Simulation summary

## Pt<sub>2</sub>CoNi (I-4m2), in the unit cell of Fe<sub>2</sub>CoNi
PBEsol results
resistivity–mean free path product in the basal plane: 4.781 10⁻¹⁶ Ω m²
(ρλ)_c: 6.463 10⁻¹⁶ Ω m²